DFT results

Ti4TaGe3 (P-31m), (10-12) surface plane by r2SCAN => vacuum work function 4.21 eV
Nb2ReOs (Fm-3m), (211) surface by r2SCAN => vacuum work function 4.05 eV